DFT results

PET-OMat-S (machine-learned potential) predicts that ordered Ta0.25Nb0.75N [Pmm2] (+1.5% (001) biaxial strain) has a total energy per atom referenced to zero strain of 11.00 meV per atom and an average in-plane stress (σ_xx + σ_yy)/2 (tensile > 0) of 10.32 GPa.
Stillinger-Weber (force field) predicts that a 2D sheet of WMo2S6 (strained +3.6% along both in-plane axes) has a total energy per atom referenced to zero strain of 29.00 meV per atom and a mean in-plane stress (σ_xx + σ_yy)/2 (negative in compression) of 4.184 N/m.
GFN1-xTB (tight binding) gives a 2D sheet of WSSe (+0.75% uniaxial strain along the shortest lattice vector) a total energy per atom referenced to zero strain of 0.580 meV per atom and a σ_2D (uniaxial, tensile positive) of 0.802 N/m.
PET-OMAD-S (machine-learned potential) predicts that a sheet of Sb2TaNbS8 (-0.5% biaxial strain in its plane) has a total energy per atom referenced to zero strain of 0.463 meV per atom and a mean in-plane stress (σ_xx + σ_yy)/2 (negative in compression) of -0.388 N/m.
PET-MAD-S 1.6 (machine-learned potential) predicts that ordered Ba0.5Sr0.5Si2 [P2/m] (+0.75% (010) biaxial strain) has a total energy per atom referenced to zero strain of 0.823 meV per atom and an average in-plane stress (σ_xx + σ_yy)/2 (tensile > 0) of 0.700 GPa.
MACE-MPA-0 (machine-learned potential) predicts that Hf2ZrNbO8 [P-4m2] (-1.5% uniaxial strain parallel to [110]) has a total energy per atom referenced to zero strain of 3.421 meV per atom and a uniaxial stress (+ tensile, − compressive) of -6.467 GPa.
PET-OMat-S (machine-learned potential) predicts that Hf2TiNbN4 [Pmmm] (+2% (100) biaxial strain) has a total energy per atom referenced to zero strain of 12.70 meV per atom and an average in-plane stress (σ_xx + σ_yy)/2 (tensile > 0) of 9.030 GPa.
GFN1-xTB (tight binding) gives NiSi2 [I4/mcm] (under biaxial strain of +2.4% in the (001) plane, other dimensions fixed) a total energy per atom referenced to zero strain of 10.10 meV per atom and an average in-plane stress (σ_xx + σ_yy)/2 (tensile > 0) of 4.344 GPa.
Tersoff (force field) predicts that wurtzite ZnO [P63mc] (+1% uniaxial strain along [11-20]) has a total energy per atom referenced to zero strain of 0.352 meV per atom and a uniaxial stress (+ tensile, − compressive) of 0.773 GPa.
PET-OMat-S+D3(BJ) (machine-learned potential) gives Cu2ScAlO4 [C2/m] (+1% uniaxial strain along [010], other dimensions held) a total energy per atom referenced to zero strain of 0.803 meV per atom and a uniaxial stress (+ tensile, − compressive) of 2.236 GPa.
GFN1-xTB (tight binding) predicts that Ni4GeSi3 [Pm] (+0.75% shear strain between [100] and [001]) (remark: doubtful: it relaxed to a cell whose proportions differ from the given one's by over 8%) has a total energy per atom referenced to zero strain of 0.102 meV per atom and a shear stress σ_s of 0.279 GPa.
MACE-MPA-0+D3(BJ) (machine-learned potential) gives NaY2CuS4 [Cmcm] ([001] axis strained by +1.5%, remaining dimensions unchanged) a total energy per atom referenced to zero strain of 1.546 meV per atom and a uniaxial stress (+ tensile, − compressive) of 1.561 GPa.
PET-MAD-S 1.6 (machine-learned potential) gives Zr6CN5 [C2/m] (+0.5% (010) biaxial strain) a total energy per atom referenced to zero strain of 1.101 meV per atom and an average in-plane stress (σ_xx + σ_yy)/2 (tensile > 0) of 2.678 GPa.
PBEsol gives LaYS3 [P3m1] (-0.5% uniaxial strain parallel to [11-20]) a total energy per atom referenced to zero strain of 0.047 meV per atom and a uniaxial stress (+ tensile, − compressive) of -0.118 GPa.
MACE-MPA-0 (machine-learned potential) gives ZrWC2 [Pmm2] (-1% uniaxial strain parallel to [001]) a total energy per atom referenced to zero strain of 1.379 meV per atom and a uniaxial stress (+ tensile, − compressive) of -3.817 GPa.
PBE gives Cd2AlNbS6 [R3] (+1.5% biaxial strain in the (11-20) plane) a total energy per atom referenced to zero strain of 2.232 meV per atom and an average in-plane stress (σ_xx + σ_yy)/2 (tensile > 0) of 1.199 GPa.